{"compound": "underdense amorphous InGaZnO₄ of density 4.75 g/cm³", "system": "O atom (bonded to 1 In and 2 Ga at 1.84 to 2.25 Å), defect-free quenched configuration #3", "method": "r2SCAN", "remark": "such values missed their lab check; a learned potential made the glass", "¹⁷O NMR quadrupolar coupling parameter C_Q [MHz]": 5.24, "EFG asymmetry parameter η": 0.37}